the study of doping limits (r2SCAN+rVV10, against HSE06's band edges) run on BaO (P6_3/mmc) finished: p-type Fermi-level pinning energy above the valence-band maximum = -0.16 eV, n-type doping limit below the conduction band minimum = -0.36 eV
the study of doping limits (r2SCAN, against HSE06's band edges) run on TeO3 (Fd-3m) finished: p-type Fermi-level pinning energy above the valence-band maximum = 0.81 eV, n-type doping limit below the conduction band minimum = -2.99 eV
the study of doping limits (r2SCAN+rVV10, against HSE06's band edges) run on Cd2TeSe (P3m1) finished: p-type Fermi-level pinning energy above the valence-band maximum = -0.43 eV, n-type doping limit below the conduction band minimum = -0.75 eV
the study of doping limits (r2SCAN+rVV10, against HSE06's band edges) run on MoBSe3 (P-3m1) finished: p-type Fermi-level pinning energy above the valence-band maximum = -1.32 eV, n-type doping limit below the conduction band minimum = -0.72 eV